When the gas-phase dissociative ionization e⁻ + AlBr3(NCMe) → AlBr2(NCMe)⁺ + Br + 2 e⁻ (NCMe: acetonitrile) is calculated with r²SCAN-D4//ωB97X-D3(BJ) (remark: not checked against measurements), the thermochemical threshold E_th(0 K) is 10.19 eV.
We ran PBE0-D3(BJ)/SMD//B3LYP-D4 on acidic Ge–N hydrolysis of Ge(OH)3-NHGe(OH)3 (oxidized Ge nitride surface cluster) with H3O⁺(aq) (3 extra explicit H2O, [etchant] = 1 M, associative pathway) (remark: this method missed its lab check; a lower path may exist) and found that its ΔG‡ at 25 °C (maximum rise in G from the reactants or any prior minimum) is 36.0 kJ mol⁻¹ and its log10 of the Eyring rate constant per bond (s⁻¹) at 25 °C and 1 M etchant is 6.5.
When wurtzite Al0.67Sc0.33N with Gd on 16.7% of the cation sites (stress-free, one quasi-random Al24Sc16Gd8N48 cell, single domain) is calculated with PBEsol (remark: not checked against measurements), the stress-form piezoelectric constant (e33) is 2.90 C/m2, the stress-form piezoelectric constant (e31) is -0.80 C/m2, the stress-form piezoelectric constant (e15) is -0.26 C/m2 and the e31,eff of a substrate-clamped thin film is -3.10 C/m2.
We ran r²SCAN+rVV10 on the reaction [C6H6N]* + HfCp2Cl2 → Cl* + [C6H6N]Hf(C5H5)2Cl* (HfCp2Cl2 = dichlorobis(cyclopentadienyl)hafnium) at a full inhibitor layer of aniline (bound by aniline → C6H6N* + ½ H2; 1.9 per nm²) on bare Ru(0001) surface (supercell area of 1.57 nm²) and found that its net Bader charge of the reacting Ru atom at the TS is 0.08 e, its net Bader charge of the reacting N atom at the TS is -1.20 e, its net Bader charge of the reacting Hf atom at the TS is 2.25 e and its net Bader charge of the reacting Cl atom at the TS is -0.63 e.
We ran LAK on r²SCAN geometries on an O atom (bonded to 2 In and 1 Zn; 2.77 Å from the defect) at an O vacancy (charge +2; the missing O was bonded to 2 In and 1 Ga; nearest metals In at 2.5 Å, In at 2.6 Å, Ga at 2.6 Å, Ga at 3.2 Å and Zn at 3.2 Å) in InGaZnO4 (amorphous, quench rate = 3 K/ps) (remark: such values missed their lab check; a learned potential made the glass) and found that its ¹⁷O quadrupolar coupling constant C_Q is 4.55 MHz.
We ran r²SCAN + T-matrix and Boltzmann transport on Zn incorporated on the Si sublattice in 4H-SiC (space group P63mc) (4H structure at 300 K, h site of the Si sublattice, defect charge -2, 1 × 10^20 defects per cm³, scattering by free carriers omitted, single-mode RTA) (remark: this method missed its lab check on dopants that give free carriers; the defect's scattering is probably a little low) and found that its upper cutoff frequency for 50% of the cumulative phonon thermal conductivity is 2.6 THz and its phonon mean free path at 50% cumulative thermal conductivity is 1700 nm.
When an O atom (bonded to 3 In; to 4 In and 1 Ga without the defect; 3.12 Å from the defect) at interstitial H (charge +1; as a hydroxyl; nearest metals Ga at 2.4 Å, In at 2.7 Å, Ga at 3.0 Å, Ga at 3.0 Å and In at 3.1 Å) in a-In-Ga-O (cation ratio In:Ga = 1:1) is calculated with HSE06 on r²SCAN geometries (remark: such values missed their lab check; a learned potential made the glass), the ¹⁷O quadrupolar coupling constant C_Q is 5.78 MHz.
When gaseous ReO(NH2)⁺ (quartet, cation of: amidooxorhenium) is calculated with ωB97X-D3(BJ), the Hirshfeld atomic charge of Re is 0.97 e, the Hirshfeld atomic charge of O is -0.15 e, the amido ligand charge (Hirshfeld) is 0.18 e, the Hirshfeld ρ_s(Re) is 2.77, the Hirshfeld ρ_s(O) is 0.12 and the sum of Hirshfeld atomic spin populations over the amido ligand is 0.11.